W at an Al site of the [11̄0] Σ9 (221) symmetric tilt grain boundary in NiAl with the CsCl structure (replacing Al at the most compressed boundary site, coverage of one solute atom per 0.74 nm²) was studied in DFT-r2SCAN (remark: not checked against measurements), where its energy of the segregated solute minus that of the solute on a substitutional site in bulk NiAl equals -0.55 eV.
Mn substituting for Al at the coincidence interface of NiAl(110) with N-terminated wurtzite AlN(000-1) (substituting on the most compressed Al site, one solute atom per 0.93 nm², matched at 8:11 surface cells, rotated by 12.4°, AlN strained by 3.7% and -2.7%) was studied in DFT-r2SCAN (remark: not checked against measurements; an idealized interface, with no sites tried inside the AlN), where its energy of the segregated solute minus that of the solute on a substitutional site in bulk NiAl equals -0.22 eV.